ilmenite-type CuVO3 (R-3) by evGW@r²SCAN → computed energy gap 1.24 eV
NbPd12Al3 (P4/mmm) by SevenNet-0 (machine-learned potential) → second-order elastic constant C44 49.77 GPa, Hill-averaged Poisson ratio 0.391